Simulation summary

We ran DFT-LDA on trigonal ZrTi₂SSe₅ (space group P3m1) (remark: doubtful: it includes the strain energy of another functional's geometry) and found that its E_form is -1.26 eV atom⁻¹.

When tetragonal LiBiZr₂O₆ (space group P4/mmm) is calculated with MACE-MPA-0 (machine-learned potential), the E_form is -2.52 eV atom⁻¹.

We ran DFT (PBEsol) on trigonal Ca₄AlGa₃Si₄H₄ (space group P3m1) and found that its E_form is -0.43 eV atom⁻¹.

When ScAu2FeO4 (space group C2/m) is calculated with r2SCAN meta-GGA, the E_form is -1.75 eV atom⁻¹.